DFT results

- a free-standing (001) film of 6 cation layers cut from polar orthorhombic (Pca21) Hf0.5Zr0.5O2, polar axis c, Hf and Zr in alternate planes, 1×2 cell, with 3 × (F⁻ added on the positive face and O replaced by F on the negative face) per 53 Å² cell: r2SCAN+rVV10 (remark: not checked against measurements; it may have no barrier to the lower form; only metastable) layer-averaged cation Bader charge (cation layer 1, numbered from the positive face of the polarisation) 2.66 e, layer-averaged cation Bader charge (cation layer 2, numbered from the positive face of the polarisation) 2.67 e, layer-averaged cation Bader charge (cation layer 3, numbered from the positive face of the polarisation) 2.67 e, layer-averaged cation Bader charge (cation layer 4, numbered from the positive face of the polarisation) 2.67 e, layer-averaged cation Bader charge (cation layer 5, numbered from the positive face of the polarisation) 2.67 e, layer-averaged cation Bader charge (cation layer 6, numbered from the positive face of the polarisation) 2.66 e
- intermediate in the aqueous cleavage of the Si-C bond of Si(OH)3-CH2NH2 (a cluster model of a low-k film, as made or after a plasma) by F⁻, 3 further explicit waters, etchant at 1 mol/L, associative path; at this point: adduct: ωB97M-V/SMD//B3LYP-D4 Wiberg bond index of the Si–C bond to the leaving group 0.60, IAO charge on the central Si atom 1.78 e, intrinsic atomic orbital (IAO) charge of the departing carbon -0.58 e, new-bond Si–F Wiberg index 0.42
- CH3NCH2(ads) on the mixed Si–Ti termination of C54-TiSi2(131) (unit cell edges a < b < c): optB88-vdW//rev-vdW-DF2 (remark: the same calculation in rev-vdW-DF2 missed its lab check) adsorption energy E_ads (negative = bound) -2.22 eV, reaction energy to form it from the gases CH4, NH3 and H2 0.83 eV
- In2O3:Nb (Ia-3, [Nb] = 9.5×10²⁰ cm⁻³, 3.12% of In sites), charge-neutral periodic doping, site bonded to 6 oxygen atoms, cell fixed to the undoped r2SCAN lattice, dopant site symmetry 2, no spin-orbit interaction: DFT-r2SCAN (remark: the same calculation in HSE06 missed its lab check; another form is close in energy, and other methods may prefer it) calculated doping-induced band gap change between the host-like band edges 0.079 eV
- otherwise bare Si(001)-(2×1) strained +1.5% in plane, reaction H* + H* → H2(g) (recombinative desorption) at the two atoms of one dimer (Si-H and Si-H), slab model with a 2.44 nm² lateral cell: transition-state theory on RPBE//r2SCAN+rVV10 (remark: r2SCAN+rVV10 missed its lab check on barriers) common logarithm of the reaction rate constant over the barrier (s⁻¹) at T = 400 °C -3.3, common logarithm of the reaction rate constant over the barrier (s⁻¹) at T = 600 °C 0.5, common logarithm of the reaction rate constant over the barrier (s⁻¹) at T = 800 °C 3.0, common logarithm of the reaction rate constant over the barrier (s⁻¹) at T = 1000 °C 4.6
- amorphous form of InGaZnO4, O atom (bonded to 1 In, 2 Ga and 1 Zn; 3.55 Å from the defect) at interstitial H (charge -1; as a hydroxyl; nearest metals Zn at 2.3 Å, Ga at 2.3 Å, In at 2.6 Å, Ga at 2.7 Å and Ga at 3.2 Å): HSE06 on r2SCAN geometries (remark: such values missed their lab check; a learned potential made the glass; it may ionize in a larger cell; metals trap two of the electrons, and in HSE06 such forms are almost never as stable as charge +1; includes a lasting rearrangement of the glass; the sign means little, as η is near 1) oxygen-17 quadrupolar coupling C_Q 3.34 MHz
- bare TiN(100), reaction TiCl4 → TiCl3* + Cl* at a full inhibitor layer of bis(dimethylamino)dimethylsilane (bound by SiMe2(NMe2)2 → SiC4H12N* + C2H6N*; 1.1 per nm²), 1.78 nm² cell: rev-vdW-DF2//r2SCAN+rVV10 (remark: not checked against measurements) ETS relative to the separated reactants -2.24 eV, activation energy Ea referenced to the adsorbed state 0.28 eV, increase in TS energy caused by the inhibitor, relative to the uninhibited surface, each at its best site 0.38 eV, reaction energy with the products still adsorbed, referenced to the separated reactants -2.65 eV
- gaseous GeMe3F, name: fluorotrimethylgermane: binary-encounter-Bethe (BEB) theory on Hartree-Fock orbitals with an ωB97M-V threshold (remark: not checked against measurements) 100 eV total electron ionisation (EI) cross-section 12.3 Å², 200 eV total electron ionisation (EI) cross-section 9.90 Å², 500 eV total electron ionisation (EI) cross-section 5.87 Å², 1000 eV total electron ionisation (EI) cross-section 3.57 Å²
- gas-phase TeO2(OH) fragmentation yielding TeO2 and OH: PBE0-D3(BJ)//ωB97X-D3(BJ) (remark: not checked against measurements) bond dissociation energy at 0 K 1.67 eV
- amorphous mixed oxide of indium, gallium and zinc in the atomic proportions 2:1:1, In atom (bonded to 5 O; 3.68 Å from the defect) at interstitial H (charge -1; as H on metal; nearest metals Ga at 1.9 Å, In at 2.0 Å, Zn at 2.5 Å, In at 3.0 Å and In at 3.1 Å): HSE06 on r2SCAN geometries (remark: such values missed their lab check, which had only other elements; a learned potential made the glass; usually not the lowest form at this charge) ¹¹⁵In quadrupole coupling C_Q (eQV_zz/h) -117 MHz
- Mo(NMe2)4 adsorbed on Mo(110), with half a layer of O in threefold hollows (2×1), coverage 0.89 per nm², intact: r2SCAN+rVV10 (remark: not checked against measurements) adsorption energy (negative if bound) -2.79 eV
- [Co(CH2N5)(H2O)5]+ in water, octahedral, quartet, ligand bound by 1 ring N; ligand, in any protonation state: 5-aminotetrazolate: ωB97M-V/SMD//B3LYP-D4 with no outer waters highest occupied MO energy -9.350 eV, ε_LUMO (orbital may be diffuse) 0.487 eV, ΔE_solv (continuum model) -404.5 kJ/mol, dipole moment about the center of mass 19.03 D
- atomic Ir adsorbed on Al/Ir-terminated IrAl(110): RPBE//rev-vdW-DF2 (remark: the same calculation in rev-vdW-DF2 missed its lab check) ΔEf (reference: Ir(s)) 1.53 eV
- monoclinic ZrO2(-111), hydroxylated (4.5 bridging OH per nm²), bis(ethylcyclopentadienyl)ruthenium adsorbed on a full inhibitor layer of butanal (bound by butanal + H* → C4H9O*; 3.0 per nm²), less one molecule per cell,, 1.33 nm² of surface per supercell: transition-state theory on HSE06-D3(BJ)//r2SCAN+rVV10 (remark: not checked against measurements; with estimated vibrations) Arrhenius Ea for molecular desorption at 250 °C 1.20 eV, log10 of the rate coefficient for molecular desorption in s⁻¹ at 150 °C 4.0, log10 of the rate coefficient for molecular desorption in s⁻¹ at 250 °C 6.7, log10 of the rate coefficient for molecular desorption in s⁻¹ at 350 °C 8.6
- α-quartz silicon(IV) oxide, C_Si-V_O associate, charge -1, spin 1/2, about C1 symmetry, nucleus: Si with 5 O at 1.64 to 1.88 Å, 2.79 Å from the atom with the most spin: DD-PBE0 on HSE06 geometries (remark: the isotropic part lacks core polarization) Si-29 contact hyperfine constant -69.8 MHz, A_dip(²⁹Si) (A∥ = A_iso + 2A_dip) -3.80 MHz
- free pair of neutral vanadium and cobalt atoms, state: lowest found, energy reference: free atoms: scalar-relativistic ωB97M-V (remark: not checked against measurements) E_int at R = 1.1 Å 30.98 eV, E_int at R = 1.2 Å 16.66 eV, E_int at R = 1.3 Å 8.520 eV, E_int at R = 1.4 Å 4.143 eV, E_int at R = 1.5 Å 1.923 eV, E_int at R = 1.6 Å 0.877 eV
- HSO4⁻ anion in water, singlet, protonated at sulfuryl O; ligand, in any protonation state: sulfate: B3LYP-D4/C-PCM with no outer waters max. harmonic vib. freq. 3717 cm⁻¹
- ZrO2 (polar orthorhombic Pca2₁) doped with Ga on 6.25% of the cation sublattice and charge-balanced by vacancies on 1.56% of O sites, (001)-oriented film, ε = -2% (biaxial), one Zr30Ga2O63 special quasirandom structure, monodomain, x1 along the long cell axis, x3 along P referenced to fluorite: DFT-r2SCAN (remark: not checked against measurements) elastic modulus C44 72 GPa, elastic modulus C55 69 GPa, elastic modulus C66 115 GPa
- aqueous HO2⁻ etch step that breaks the Si-O bond of the SiO2 model cluster Si(OH)3-OSiH3 but not the etchant's O-O bond, explicit solvation by 3 further H2O, 1 mol dm⁻³ etchant, by an associative mechanism: DLPNO-CCSD(T)/CBS//B3LYP-D4 plus ωB97M-V/SMD solvation (remark: this method missed its lab check; the change with temperature is unreliable) log10 k (Eyring, per bond, k in s⁻¹, 80 °C, 1 M etchant) 2.6
- acid attack by aqueous H3O⁺ that hydrolyzes the Si-O bond of the Si oxynitride model cluster Si(NH2)3-OSiH3, explicit solvation by 3 further H2O, 1 mol dm⁻³ etchant, by an associative mechanism: r2SCAN-D4/SMD//B3LYP-D4 (remark: this method missed its lab check; probably overstates the barrier, as another protonated group would leave first) free energy of activation ΔG_act (25 °C, max. rise from reactants or any prior minimum) 102.0 kJ/mol, log10 k (Eyring, per bond, k in s⁻¹, 25 °C, 1 M etchant) -5.1
- GaN (wurtzite), Gd content 33.3% of cation sites, (0001) film, -1% biaxial strain, one Ga32Gd16N48 SQS: DFT-PBEsol (remark: not checked against measurements) cell parameter a 3.371 Å, c-axis lattice constant 5.403 Å
- Au [Fm-3m], in shear on (111) along [-1-12], other stresses relaxed: DFT-r2SCAN (remark: not checked against measurements; in r2SCAN an instability sets in before the peak) engineering shear strain at peak shear stress 15.7 %
- GaAs [F-43m], under a constant hydrostatic pressure of 8 GPa, in tension along [111], other stresses relaxed, stress and strain counted from the hydrostatic state: HSE06 on r2SCAN geometries (remark: not checked against measurements) ideal tensile strength (ITS) estimate at the critical strain from r2SCAN 22.7 GPa
- elementary step NbBr* + H* → Nb* + HBr* on NbSi2(10-12) with Si termination: r2SCAN+rVV10//rev-vdW-DF2 (remark: this method puts whole depositions too far uphill; the surface itself rearranges) reaction energy at infinite separation of the adsorbed species 2.49 eV